Computed values

Compound & Case & Functional & Remark & Shortest bond length between an Ti atom of the adsorbate and an Mo atom of the surface [Å] & Shortest bond length between an Br atom of the adsorbate and an Mo atom of the surface [Å] & Maximum adsorption-induced Br–Ti bond length change [Å] \\
\hline
TiBr4 adsorbed on bare Mo(110) & coverage 0.89 per nm², intact & r2SCAN+rVV10 & partly dissociated, with a bond stretched by over 18%; at best metastable, as a reacted form is lower in r2SCAN+rVV10 & 2.51 & 2.69 & 0.579 \\